Simulation summary

[DFT (r2SCAN)] Zr₃Ru₄Ga (No. 166), Ga-site Sn, substituted fraction x = 1/4: ΔE_sub = 0.02 eV
[DFT-PBEsol] Ta2Nb2V3C7 (R-3m), Pb substituting for V (site 2 of 2), 11.1% Pb: near-Fermi-level density of states (DOS, window half-width ≈ 0.4 eV) = 0.436 states/eV per atom
[hybrid DFT (HSE06)] BaSr₂Ag₃O₆ (No. 12): atomic volume = 15.5 Å³ per atom
[DFT (r2SCAN)] Al₅N₂PSbAs (No. 8): atomic volume = 16.7 Å³ per atom
[rVV10] ZrSn₂S₆ (No. 162), sheet, 1 monolayer: energy of cleavage = 0.33 J m⁻²
[DFT-PBEsol] Ga₂GeTe (No. 122), (110) facet, 16.8 Å thick layer: surface energy γ = 0.59 J m⁻²
[DFT (r2SCAN)] monoclinic lanthanum tantalate (No. 14), Ta-site W, substituted fraction x = 1/4: cell length a = 7.678 angstrom, b lattice parameter = 5.554 angstrom, unit-cell parameter c = 7.833 angstrom, mean dopant–neighbour distance over the 6 closest atoms = 1.982 angstrom, relative change in mean atomic volume = -0.272 %
[optB88-vdW] copper aluminum ditelluride (CuAlTe₂) (No. 122), Al-site Mo, substituted fraction x = 1/8: net spin magnetic moment per cell = 1 μ_B, largest local spin magnetic moment μ_spin = 0.875 μ_B